First-principles data

Within hybrid DFT (HSE06), Li2CeCl6 (space group P-31m) is found to have a theoretical smallest valence-to-conduction band separation at the same k-point of 3.22 eV. Al2UO6 (space group P-31m) was studied in hybrid DFT (HSE06), where its theoretical smallest valence-to-conduction band separation at the same k-point equals 3.25 eV. InGa2S3 (space group Cm) was studied in hybrid DFT (HSE06), where its theoretical smallest valence-to-conduction band separation at the same k-point equals 2.66 eV, its mass per unit volume equals 3.72 g cm⁻³ and its ΔE vs. competing phases equals 12 meV per atom. Within hybrid DFT (HSE06), Na4CdAs2 (space group R-3m) is found to have a theoretical smallest valence-to-conduction band separation at the same k-point of 1.26 eV. half-Heusler LiCdSb was studied in hybrid DFT (HSE06), where its theoretical smallest valence-to-conduction band separation at the same k-point equals 0.61 eV. Within r²SCAN+rVV10, Sr2CaCl6 (space group P-62m) is found to have a theoretical smallest valence-to-conduction band separation at the same k-point of 5.06 eV. MgGa2N2 (space group P63/mmc) was studied in hybrid DFT (HSE06), where its theoretical smallest valence-to-conduction band separation at the same k-point equals 2.80 eV, its mass per unit volume equals 5.49 g cm⁻³ and its ΔE vs. competing phases equals -2 meV per atom. CoF2 (space group P42/mnm) was studied in hybrid DFT (HSE06), where its theoretical smallest valence-to-conduction band separation at the same k-point equals 5.05 eV and its mass per unit volume equals 4.54 g cm⁻³. Measurements on CoF2 (P42/mnm) find a density of 4.46 g/cm³ (tetragonal). Within hybrid DFT (HSE06), Cs2AgBiI6 (space group I4/m) is found to have a theoretical smallest valence-to-conduction band separation at the same k-point of 2.62 eV. Within hybrid DFT (HSE06), TiP2S6 (space group Fdd2) is found to have a theoretical smallest valence-to-conduction band separation at the same k-point of 2.36 eV. Within HSE06+D3, In3AsSe3 (space group P3m1) is found to have a theoretical smallest valence-to-conduction band separation at the same k-point of 0.98 eV, a mass per unit volume of 5.87 g cm⁻³ and a ΔE vs. competing phases of 16 meV per atom. Within hybrid DFT (HSE06), LuOCl (space group R-3m) is found to have a theoretical smallest valence-to-conduction band separation at the same k-point of 6.29 eV. KNa5H5F (space group C2/m) was studied in hybrid DFT (HSE06), where its theoretical smallest valence-to-conduction band separation at the same k-point equals 5.02 eV. Within hybrid DFT (HSE06), AuScSe2 (space group R-3m) is found to have a theoretical smallest valence-to-conduction band separation at the same k-point of 2.22 eV. TlPbCl3 (space group Cmcm) was studied in r²SCAN+rVV10, where its theoretical smallest valence-to-conduction band separation at the same k-point equals 3.27 eV. BaHgO2 (space group Pnnm) was studied in hybrid DFT (HSE06), where its theoretical smallest valence-to-conduction band separation at the same k-point equals 4.36 eV and its theoretical energy gap including spin-orbit interaction equals 3.95 eV.